Calculated properties

Formula & Symmetry & System & Method & Result \\
\hline
BaBeO2 & No. 167 & - & r²SCAN & ρ_calc 4.86 g cm⁻³; atomisation energy per atom 5.77 eV/atom \\
ErRh3Si2 & No. 74 & elements: metals & r²SCAN & minimum site-exchange energy of two unlike atoms 3.50 eV \\